Computed values

Mo(110) with adsorbed Mo(OH)F4
functional: RPBE//rev-vdW-DF2
remark: the same calculation in rev-vdW-DF2 missed its lab check
E_form using solid Mo and HF, H2O and H2 gases as references: -3.20 eV

H_i in amorphous InGaZnO4, charge +1, as a hydroxyl whose O is bonded to Ga at 1.98 Å, In at 2.21 Å, In at 2.54 Å, with the next O 2.26 Å from H
functional: r²SCAN
remark: a learned potential made the glass; this method's wavenumbers just missed their lab check
calculated harmonic O-H stretch frequency: 3582 1/cm
O-H bond length: 0.975 angstrom
Bader net charge on hydrogen: 0.59 e

clean Ru(0001), Pt atom (in C9H15Pt; bonded to 8 C) of the adsorbed product of the step Pt(MeCp)Me3 → C9H15Pt* + H* (Pt(MeCp)Me3 dissociates at a C-H bond of the ring's methyl), coverage 0.99 per nm²
functional: PBEsol ΔSCF on r2SCAN+rVV10 geometries
remark: not checked against measurements; the product may have lower forms; a charge-transfer final state, so the main line may lie higher; less sure for a transition metal in a compound
core-level Pt 4f7/2 binding-energy shift (relative to Pt bonded to 8 C in gaseous Pt(MeCp)Me3, after adding the adsorbate-free surface's work function): -0.31 eV

α-quartz SiO2(0001) with 9.7 F per nm², etch step (*O)2SiF2 + ClF3(g) → (*O)SiF3 + *OClF2 (ClF3 breaking the Si-O back bond), 1.44 nm² cell
functional: r2SCAN+rVV10
Bader charge of the reacting O atom at the transition state: -1.45 e
Bader charge of the reacting Si atom at the transition state: 3.38 e
Bader charge of the reacting Cl atom at the transition state: 1.31 e
Bader charge of the reacting F atom at the transition state: -0.80 e

Pca2₁ HfO2, (101) film at -3% biaxial strain, uniform polarization reversal through the tetragonal structure
functional: HSE06 on r2SCAN+rVV10 geometries
remark: the tetragonal structure is no minimum here, so the path may pass by others
computed E_gap (at the transition state): 6.36 eV